DFT results

Formula & Symmetry & System & Theory & Remark & Result \\
\hline
Mg2P2Se6 & R-3 & I on Se's site, in the growth that favours it most & r2SCAN+rVV10 with HSE06 band edges & - & defect formation enthalpy with the Fermi energy at midgap 1.95 eV \\
BaGeTeO$_{6}$ & P312 & antimony atom occupying a germanium lattice site, in the growth that favours it most & r2SCAN with HSE06 band edges & further charges may be stable & defect formation energy ΔH$_{D}$,q (q = +1, E$_{F}$ = E$_{V}$) -2.82 eV; defect formation energy ΔH$_{D}$,q (q = -1, E$_{F}$ = E$_{V}$) 6.21 eV \\
Bi10Mo3O24 & C2 & O vacancy, site 4c at 0.11 0.76 0.42 & DD-RSH-CAM & - & (+2/+1) charge transition level above the VBM 3.34 eV; (+2/+1) charge transition level below the CBM 1.24 eV \\
TiFeRhAl & F-43m & Si on Al's site, in the growth that favours it most & r2SCAN with HSE06 band edges & - & defect formation enthalpy with the Fermi energy at midgap 1.02 eV \\
Mg$_{2}$Te$_{3}$O$_{8}$ (001) surface & C2/c & outermost layer O, subsurface Te, from the bulk band edges & DFT (r2SCAN) & - & electron affinity 2.3 eV \\
Sb2S3 & C2/m & Sn on Sb's site, site 4i at 0.13 0 0.49 & r2SCAN+rVV10 with HSE06 band edges & - & zero-phonon line for electron capture in charge state 0 1.07 eV; d$_{FC}$ (electron capture, initial charge state 0) 0.52 eV; mean phonon energy E$_{ph}$ for capture of an electron by the 0 charge state 24 meV; Huang–Rhys factor S (lower bound, electron capture, q = 0) 21.5; classical electron capture barrier for charge state 0 0.14 eV; emission peak energy for radiative electron capture in charge state 0 0.55 eV \\
cordierite (Mg$_{2}$Al$_{4}$Si$_{5}$O$_{18}$) & - & oxygen monovacancy, site 16m at 0.08 0.06 0.15 & hybrid DFT (HSE06) & - & (+2/0) charge transition level above the VBM 3.06 eV; (+2/0) charge transition level below the CBM 3.66 eV \\
ScMg$_{0.233}$Al$_{0.767}$ & Pm$\bar{3}$m & random alloy & DFT (r2SCAN) & - & V/N 20 Å^3/atom \\